* rhombohedral CsCrTe2 (space group R3m): PBEsol CBM effective mass 0.33 m_0
* orthorhombic ZrSO (space group Pnma): HISS (remark: doubtful) CBM effective mass 0.88 m_0
* tetragonal LuScH4F2 (space group I4/mmm), on the lattice of LuAlH4F2: PBEsol CBM effective mass 0.64 m_0
* rhombohedral Bi6WO12 (space group R-3): r2SCAN CBM effective mass 0.85 m_0
* tetragonal CSe2 (space group P42/mnm), at 1 GPa: mTASK (remark: doubtful) CBM effective mass 1.38 m_0
* orthorhombic Lu2SSe2 (space group Immm), +1% uniaxial strain along [001]: PBEsol CBM effective mass 0.34 m_0
* NiAs-type MgTe, +1.5% biaxial strain in the (0001) plane: TASK CBM effective mass 0.32 m_0
* AgAu3In4O8 (space group Imm2): HLE17 CBM effective mass 0.37 m_0
* triclinic C4H12F4O2Se2Sn2 (space group P-1): rVV10 CBM effective mass 1.20 m_0
* Al2Ga2STe5 (space group Cm): r2SCAN CBM effective mass 0.27 m_0
* trigonal ZnTiN2 (space group P3m1): r2SCAN+rVV10 CBM effective mass 1.72 m_0
* tetragonal CuAuAl2Se4 (space group I-4), at 2 GPa: PBEsol CBM effective mass 0.09 m_0
* brookite TiO2, +1.8% shear strain between [001] and [100]: r2SCAN CBM effective mass 1.36 m_0 [measured: unstrained TiO2 (anatase, I41/amd): electron mass 1 m_e (smallest effective mass, slightly oxygen-deficient)]
* WO3 (space group Pbcn): PBEsol (remark: doubtful: the result may have an error that comes from the set-up or the analysis) CBM effective mass 0.36 m_0 [measured: WO3 (P21/c): electron mass 0.9 m_e (298 K, approximate value)]
* rhombohedral BaAl2ZrO6 (space group R32), on the lattice of BaAl2TiO6: WC CBM effective mass 1.64 m_0
* monoclinic C4O6 (space group P21/c): rVV10 CBM effective mass 0.74 m_0